Simulation summary

compound; space group; case; method; remark; electronic density of states near the Fermi level (within about 0.2 eV) [states/eV per atom]
HfIrGe; P63mc; (10-10) surface, 11.0 Å film; optB88-vdW; doubtful: the cells may differ in a second way, such as a distortion that only some of them made, so their differences needn't come from the stated change; 0.632